First-principles data

## amorphous form of InGaZnO4, O atom (bonded to 2 In, 1 Ga and 1 Zn; 3.93 Å from the defect) at interstitial H (charge -1; as a hydroxyl; nearest metals Ga at 2.4 Å, Ga at 2.4 Å, Zn at 2.6 Å, Zn at 3.1 Å and Zn at 3.1 Å)
LAK on r2SCAN geometries results
remark: such values missed their lab check; a learned potential made the glass; metals trap two of the electrons, and in HSE06 such forms are almost never as stable as charge +1; includes a lasting rearrangement of the glass
¹⁷O quadrupole coupling C_Q (eQV_zz/h): 2.83 MHz